Calculated properties

## previously adsorbate-free (10-10) face of GaN loaded with 3.0 HF per square nanometer, 0.99 nm² surface cell
RPBE//r²SCAN+rVV10 results
vacuum potential energy step change from the unmodified surface, relative to the deep-slab potential: 1.16 eV

## F-adsorbed Ge(100) (θ = 6.3 F/nm², clean starting surface: p(2×2), buckled dimers), 1.28 nm² surface cell
rev-vdW-DF2//r²SCAN+rVV10 results
remark: r2SCAN+rVV10 missed its lab check on level shifts
vacuum potential energy step change from the unmodified surface, relative to the deep-slab potential: 2.24 eV

## HF-treated bixbyite In2O3(111) (bare before treatment, 10.1 HF/nm² adsorbed), 1.78 nm² surface cell
r²SCAN+rVV10 results
remark: a rebuilt layer, which a real surface needn't reach
vacuum potential energy step change from the unmodified surface, relative to the deep-slab potential: 0.52 eV

## surface of amorphous Al2O3, initially clean, on which O atoms at an areal density of 2.7 nm⁻² have each been replaced with 2 F, 1.11 nm² surface cell
r²SCAN+rVV10 results
remark: a rebuilt layer, which a real surface needn't reach; one patch of a glass that a learned potential made; the slab may be too thin
vacuum potential energy step change from the unmodified surface, relative to the deep-slab potential: 1.25 eV

## H-adsorbed monolayer MoS2 at a coverage of 1.4 H nm⁻², 1.40 nm² surface cell
RPBE//r²SCAN+rVV10 results
vacuum potential energy step change from the unmodified surface, relative to the deep-slab potential: -0.30 eV

## a rearranged form of amorphous Si3N4 with NH2 and NH, after replacing 2.6 NH2 per nm² by F, 1.16 nm² cell
RPBE//r²SCAN+rVV10 results
remark: one patch of a glass that a learned potential made
vacuum potential energy step change from the unmodified surface, relative to the deep-slab potential: 0.78 eV

## AlN(10-10), with one OH on each top Al and one H on each top N, after replacing 6.5 OH per nm² by F, 0.93 nm² cell
r²SCAN+rVV10 results
remark: the starting surface has a lower form
vacuum potential energy step change from the unmodified surface, relative to the deep-slab potential: 1.60 eV

## initially clean diamond(100)-(2×1) with symmetric dimers after adsorption of 2.0 F atoms per nm², 1.01 nm² surface cell
RPBE//r²SCAN+rVV10 results
remark: r2SCAN+rVV10 missed its lab check on level shifts; r2SCAN+rVV10's magnetism here may be an artefact
vacuum potential energy step change from the unmodified surface, relative to the deep-slab potential: 0.24 eV

## bromine-modified amorphous HfO2 in which 6.7 out of 6.7 OH per nm² have been substituted by Br, 1.20 nm² surface cell
HSE06//r²SCAN+rVV10 results
remark: a rebuilt layer, which a real surface needn't reach; one patch of a glass that a learned potential made
vacuum potential energy step change from the unmodified surface, relative to the deep-slab potential: 2.10 eV

## amorphous SiO2 with free OH (rearranged, 0.7 HF adsorbed per nm²), 1.45 nm² surface cell
rev-vdW-DF2//r²SCAN+rVV10 results
remark: a rebuilt layer, which a real surface needn't reach; one patch of a glass that a learned potential made
vacuum potential energy step change from the unmodified surface, relative to the deep-slab potential: 0.43 eV

## HF-treated bixbyite Y2O3(111) (bare before treatment, 0.5 HF/nm² adsorbed), 1.94 nm² surface cell
RPBE//r²SCAN+rVV10 results
vacuum potential energy step change from the unmodified surface, relative to the deep-slab potential: -0.13 eV

## a rearranged form of hydroxylated hexagonal La2O3(0001), with OH, after replacing 10.0 OH per nm² by Cl, 1.20 nm² cell
HSE06//r²SCAN+rVV10 results
remark: a rebuilt layer, which a real surface needn't reach
vacuum potential energy step change from the unmodified surface, relative to the deep-slab potential: 2.02 eV